Simulation summary

[HISS] MnAl₆ in Cmcm, #63, substitutional Mo on the Mn site, 1 in 4: density of states within about 0.4 eV of the Fermi energy = 0.201 states/eV per atom
[DFT-r2SCAN] CaLa₂Ni₄Ga₂(0 1 0) surface in C2/m, #12, 6.2 Å film: density of states within about 0.2 eV of the Fermi energy = 0.761 states/eV per atom
[DFT-HSE06] LiLa₂RuO₆ in C2/m, #12, substitutional Mn on the Ru site, 1 in 4 (remark: not the ground state): calculated maximum bandgap in the neighbourhood of the Fermi energy = 0.797 eV, calculated HOMO-LUMO energy gap ΔEHL = 0.255 eV, total magnetic moment per cell = 11 μ_B, max. atomic spin moment ms = 2.723 μ_B
[DFT-HSE06] HfNb₄N₅(1 0 0) surface in I4/m, #87, 14.1 Å film: WF = 3.1 eV
[DFT-PBEsol] Cu2C3S3 in P-1, Ga substituting for C (site 1 of 3), 1 in 12: density of states within about 0.4 eV of the Fermi energy = 0.245 states/eV per atom
[r2SCAN+SOC] BaAg₃In in I4mm, #107: density of states within about 0.2 eV of the Fermi energy = 0.443 states/eV per atom
[DFT (LDA)] FeCoNi₃ in P3m1, #156: density of states within about 0.4 eV of the Fermi energy = 1.390 states/eV per atom, spin polarization near the Fermi level = -36.08 %, max. atomic spin moment ms = 2.148 μ_B
[vdW-DF3-opt1] Nb(101̄0) surface in P6₃/mmc, #194, 14.1 Å film (remark: doubtful: it includes the strain energy of another functional's geometry): surface energy per unit area = 2.4 J/m2 [observed: Nb (Im-3m): mean surface energy = 2.1 J/m² (high temperature, near melting point)]